Task: estimate the r2SCAN meta-GGA result for hydrogen-occupied oxygen vacancy (one H) in a-In-Ga-Zn-O, metal atomic ratio In:Ga:Zn = 1:3:6 (0 charge state, H–Zn bond lengths 1.63 Å and 1.70 Å, shortest H···O distance 2.79 Å) (remark: a learned potential made the glass).
Answer: H Bader charge -0.42 e

Q: What does r2SCAN meta-GGA give for V_O + 1H defect complex in a-InGaZnO4 (3 K/ps quench) (0 charge state, H–Zn bond lengths 1.57 Å and 1.80 Å, shortest H···O distance 2.19 Å) (remark: a learned potential made the glass)?
A: The H Bader charge is -0.43 e.

Q: What does r2SCAN meta-GGA give for H_O in a-GaZnO (Ga:Zn = 1:5) (0 charge state, H–Zn bond lengths 1.59 Å and 1.88 Å, shortest H···O distance 2.56 Å) (remark: a learned potential made the glass)?
A: The H Bader charge is -0.42 e.

Q: What does r2SCAN meta-GGA give for an O vacancy holding one H in amorphous In-Ga-Zn oxide (In:Ga:Zn = 2:1:3) (charge 0, with H bonded to Zn at 1.62 Å, In at 1.84 Å, and 2.44 Å from the nearest O) (remark: a learned potential made the glass)?
A: The H Bader charge is -0.41 e.